DFT results

1. orthorhombic PtCu₃ (Imm2), in the unit cell of Ru₃Pt: DFT (PBEsol) DOS within ~0.2 eV of EF 0.465 states/eV per atom, ⟨vF⟩ 5.922 10⁵ m/s, direction-averaged Drude plasma frequency 6.003 eV, orientation-averaged ρλ product 9.102 10⁻¹⁶ Ω m²
2. orthorhombic NiPdV (Imm2): RPBE DOS within ~0.2 eV of EF 0.923 states/eV per atom, ⟨vF⟩ 3.261 10⁵ m/s
3. monoclinic Ni₂TiCoGe₄ (Pm), +3% (100) biaxial strain: DFT (PBEsol) DOS within ~0.2 eV of EF 0.508 states/eV per atom, total energy per atom referenced to zero strain 5.722 meV atom⁻¹, mean biaxial stress (tension positive) 2.112 GPa
4. Ni (Im-3m): DFT (PBE) DOS within ~0.2 eV of EF 1.648 states/eV per atom, ⟨vF⟩ 2.681 10⁵ m/s, spin polarization ratio near the Fermi energy -66.68 %, highest spin moment of any atom 0.559 Bohr magnetons, E − E_fcc 94.91 meV atom⁻¹ [observed: Ni (fcc, Fm-3m): ordered moment 0.6 μB (for Ni, 0 K, neutron diffraction)]
5. TiPtAl2 (Pmc21): DFT-LDA DOS within ~0.2 eV of EF 0.757 states/eV per atom
6. ZrNbO4 (R-3m), -2.25% uniaxial strain along [11-20], other dimensions held: DFT (PBEsol) DOS within ~0.2 eV of EF 0.888 states/eV per atom, total energy per atom referenced to zero strain 6.583 meV atom⁻¹, applied uniaxial stress (σ > 0 for tension) -8.474 GPa
7. monoclinic PdPtGeSi (P2₁/m): DFT (PBEsol) DOS within ~0.2 eV of EF 0.263 states/eV per atom
8. GdIn (Pm-3m): DFT (PBEsol) (remark: doubtful) DOS within ~0.2 eV of EF 0.753 states/eV per atom, spin polarization ratio near the Fermi energy -45.92 %
9. dhcp Pd (P63/mmc): r2SCAN meta-GGA DOS within ~0.2 eV of EF 2.150 states/eV per atom, ⟨vF⟩ 2.305 10⁵ m/s
10. L12 Zn₃Nb: PBE+D2 DOS within ~0.2 eV of EF 0.341 states/eV per atom, ⟨vF⟩ 5.543 10⁵ m/s
11. tetragonal Al₅NiCo₄ (P4/m), -3.6% biaxial strain in (001), no Poisson relaxation: TPSS DOS within ~0.2 eV of EF 0.455 states/eV per atom, spin polarization ratio near the Fermi energy 38.35 %, highest spin moment of any atom 0.288 Bohr magnetons
12. tetragonal TaBiPb₂O₆ (P4/mmm): DFT (PBEsol) DOS within ~0.2 eV of EF 0.195 states/eV per atom
13. monoclinic TiZrGe₂Si₂ (C2): r2SCAN meta-GGA DOS within ~0.2 eV of EF 0.325 states/eV per atom
14. cubic NbP (Fm3̄m): DFT (PBEsol) DOS within ~0.2 eV of EF 0.707 states/eV per atom
15. tetragonal Co₂CdO₃ (I4̄m2): DFT (PBE) (remark: not the ground state; doubtful) DOS within ~0.2 eV of EF 0.600 states/eV per atom
16. Cu3PAs (Pmm2): SCAN DOS within ~0.2 eV of EF 0.468 states/eV per atom
17. A15 Mo₃Si: DFT-LDA (remark: doubtful) DOS within ~0.2 eV of EF 0.489 states/eV per atom
18. Hf2S (P63/mmc), +1% biaxial strain in the (11-20) plane, other dimensions held: AM05 DOS within ~0.2 eV of EF 0.470 states/eV per atom
19. tetragonal VTiCa₂O₆ (P4/mmm), in the unit cell of Sr₂TiVO₆: DFT-LDA DOS within ~0.2 eV of EF 0.267 states/eV per atom, spin polarization ratio near the Fermi energy 34.62 %, highest spin moment of any atom 0.487 Bohr magnetons
20. orthorhombic Ta₂SrNaO₆ (Cmmm), +1% (001) biaxial strain: DFT-LDA DOS within ~0.2 eV of EF 0.168 states/eV per atom, total energy per atom referenced to zero strain 1.905 meV atom⁻¹, mean biaxial stress (tension positive) 2.891 GPa
21. hexagonal RuScP (P6̄2m), +1% (0001) biaxial strain: DFT (PBE) DOS within ~0.2 eV of EF 0.337 states/eV per atom, total energy per atom referenced to zero strain 2.857 meV atom⁻¹, mean biaxial stress (tension positive) 3.251 GPa
22. rhombohedral NiRuGe₄ (R3̄m), ε = +2% along [112̄0], all other strain components zero: DFT (PBEsol) DOS within ~0.2 eV of EF 0.510 states/eV per atom, total energy per atom referenced to zero strain 2.820 meV atom⁻¹, applied uniaxial stress (σ > 0 for tension) 2.999 GPa
23. NbW2Mo2 (Fmm2), -0.75% biaxial strain in the (001) plane: DFT (PBEsol) DOS within ~0.2 eV of EF 0.474 states/eV per atom, total energy per atom referenced to zero strain 2.770 meV atom⁻¹, mean biaxial stress (tension positive) -3.493 GPa
24. CuSnO2 (P4mm), on the lattice of CdSnO2: rev-vdW-DF2 DOS within ~0.2 eV of EF 0.524 states/eV per atom, ⟨vF⟩ 2.697 10⁵ m/s